First-principles data

formula & symmetry & system & functional & remark & result \\
\hline
otherwise H-passivated Si(110) surface & - & reaction Si2H6(g) → SiH3* + SiH3* (dissociative adsorption; SiH3 goes to the Ge atom and SiH3 to the Si atom) at two bonded surface atoms (bare Si and bare Ge), 1.25 nm² cell & transition-state theory on rev-vdW-DF2//r2SCAN+rVV10 & r2SCAN+rVV10 missed its lab check on barriers & log10 of the rate of crossing the barrier in s⁻¹ (from the gas at 1 Torr, per free site, 400 °C) -0.2; log10 of the rate of crossing the barrier in s⁻¹ (from the gas at 1 Torr, per free site, 600 °C) 0.2; log10 of the rate of crossing the barrier in s⁻¹ (from the gas at 1 Torr, per free site, 800 °C) 0.5; log10 of the rate of crossing the barrier in s⁻¹ (from the gas at 1 Torr, per free site, 1000 °C) 0.7; log10 of the rate constant of crossing the barrier in s⁻¹ (from the adsorbed state, 400 °C) 7.9; log10 of the rate constant of crossing the barrier in s⁻¹ (from the adsorbed state, 600 °C) 8.8 \\
amorphous InGaZnO4 (cooled at 270 K/ps) & - & O atom (bonded to 3 In and 1 Zn; 2.83 Å from the defect) at an O vacancy holding one H (charge +1; as H on metal; the missing O was bonded to 2 In and 2 Zn; nearest metals Zn at 2.0 Å, Zn at 2.0 Å, In at 2.1 Å, Zn at 3.2 Å and Ga at 3.3 Å) & DFT (r2SCAN) & such values missed their lab check; a learned potential made the glass; includes a lasting rearrangement of the glass & quadrupole coupling C_Q of ¹⁷O 2.49 MHz; field-gradient asymmetry η 0.85 \\
gas-phase ion-pair formation e⁻ + Rh(MeCp)(C2H4)2 → Rh(C2H4)2⁺ + MeCp⁻ + e⁻ & - & - & B2GP-PLYP-D3(BJ)//ωB97X-D3(BJ) & not checked against measurements; a ground state's spin is unsure & thermochemical threshold energy at 0 K 9.03 eV \\
polar orthorhombic (Pca21) HfO2 & - & (111) film at -1% biaxial strain, uniform polarization reversal with the polar and spacer layers swapping roles & r2SCAN+rVV10 & not checked against measurements & spontaneous polarization (half the charge switched along c) 56.0 μC/cm²; spontaneous polarization (normal to the film) 33.0 μC/cm² \\
the reaction Ta(N(CH3)2)2* → Ta(CH3NCH2)(N(CH3)2)* + H* on N-terminated ε-TaN(10-11) & - & - & RPBE//rev-vdW-DF2 & the barrier may be too low, as DFT didn't follow the whole path & activation barrier from the adsorbed reactant 0.69 eV \\
H-covered Si(001)-2×1, strained by −1.5% in its plane & - & neutral C atom on Si's site, 2.29 nm² cell & ωB97M-V//r2SCAN+rVV10 & r2SCAN+rVV10 missed its lab check & segregation energy from the ninth atomic layer to the top atomic layer (negative if favourable) -0.79 eV; segregation energy from the ninth atomic layer to the second atomic layer (negative if favourable) -0.52 eV; segregation energy from the ninth atomic layer to the third atomic layer (between the dimer rows) (negative if favourable) 0.40 eV; segregation energy from the ninth atomic layer to the third atomic layer (under a dimer row) (negative if favourable) -0.60 eV; segregation energy from the ninth atomic layer to the fourth atomic layer (between the dimer rows) (negative if favourable) 0.28 eV; segregation energy from the ninth atomic layer to the fourth atomic layer (under a dimer row) (negative if favourable) -0.46 eV \\
RuAl & Pm-3m & isolated 2.95 nm thick (110) slab, 14 atomic layers, with 7.9 N atoms/nm² adsorbed in an ordered layer on the top face, 300 K, current along [001], by projection on atomic spheres & DFT (r2SCAN) & magnetic here, unlike the bulk, perhaps spuriously; functionals differ widely on its moments & share of the ballistic conductance carried by surface states (over 75% of their weight within 5 Å of the surface) 3 % \\
B substituting for Si at the coincidence interface of tetragonal WSi2(110) with Ta-terminated WC-type TaN(0001) & - & substituting on the most open Si site, one solute atom per 0.71 nm², matched at 4:9 surface cells, rotated by 0.2°, TaN strained by 3.1% and 2.3% & DFT (r2SCAN) & not checked against measurements; an idealized interface, with no sites tried inside the TaN; the solute relaxes over 1 Å off that site & segregation energy from a substitutional site in bulk WSi2 (negative if bound) -0.59 eV \\
H⁺ fragment ion production via e⁻ + SiH3(OAc) → SiH2(OAc) + H⁺ + 2e⁻ in the gas phase & - & - & PBE0-D3(BJ)//ωB97X-D3(BJ) & not checked against measurements & thermochemical threshold energy at 0 K 17.40 eV \\
single Sb-for-Co substitution 0.1 Å under the mixed Co–Si termination of CoSi(100) & - & Sb relaxes off the site & r2SCAN+rVV10 on rescaled rev-vdW-DF2 geometries & the same calculation in rev-vdW-DF2 missed its lab check on pure metals; the slab may have a lower magnetic state; the clean slab may be magnetic; metastable, as the impurity lies lower away from the site & substitution energy (Sb taken from gaseous SbH3 minus 3/2 H2, Co returned to ferromagnetic solid Co) -1.13 eV \\
gas-phase DEA reaction SnF(OH) + e⁻ → Sn(OH) + F⁻ & - & - & r2SCAN-D4//ωB97X-D3(BJ) & not checked against measurements & thermochemical threshold energy at 0 K 2.05 eV \\
the reaction Mo((CH3)3CN)2Cl2* + AlH3* → Mo((CH3)3CN)2Cl* + AlH3Cl* on Mo(110) & - & - & harmonic transition-state theory on r2SCAN+rVV10//rev-vdW-DF2 & the same calculation in rev-vdW-DF2 missed its lab check on barriers; a bond is so stretched that an adsorbate may be little more than its pieces; a lower path, on which other bonds change too, may exist; a lower minimum than the products' lies just after the saddle; the barrier may be far too high, as the path may not begin at the reactant's lowest pose & log10 of the backward rate constant in s⁻¹ (300 °C, per site at unit coverages) 7.5 \\
AlH(N(CH3)2)* → Al(N(CH3)2)* + H* on the Al/Ni-terminated NiAl(110) surface & - & - & optB88-vdW//rev-vdW-DF2 & this method puts whole depositions too far uphill & reaction energy (each species adsorbed separately) 0.19 eV \\
amorphous SiO2 surface with an OH density of 4.1 nm⁻² & - & tetraisopropoxohafnium adsorbed on a full inhibitor layer of acetic acid (bound by AcOH + OH* → C2H3O2* + H2O; 3.4 per nm²), 1.45 nm² cell, gas at 10 Pa & transition-state theory on rev-vdW-DF2//r2SCAN+rVV10 & not checked against measurements; one patch of a glass that a learned potential made; the slab has a lower form; with estimated vibrations & log10 of the equilibrium fractional coverage by the intact molecule, ignoring reactions (250 °C) -6.9 \\
Pt(CO)2(PF3)⁺ → Pt(CO)2⁺ + PF3 (gas phase) & - & - & ωB97M-V//ωB97X-D3(BJ) & not checked against measurements; far from the other functionals & dissociation energy at 0 K 1.44 eV \\
clean C54-TiSi2(001) surface & - & reaction [C6H6N]* + MoCl5 → Cl* + [C6H6N]MoCl4 at a full inhibitor layer of aniline (bound by aniline → C6H6N* + H*; 4.5 per nm²), 1.57 nm² cell, gas at 10 Pa & transition-state theory on rev-vdW-DF2//r2SCAN+rVV10 & not checked against measurements; from a constrained structure, not a true saddle; the slab has a lower form; with estimated vibrations & log10 of the reverse rate constant in s⁻¹ (400 °C) 11.8; log10 of the reaction probability per collision (400 °C) -15.0 \\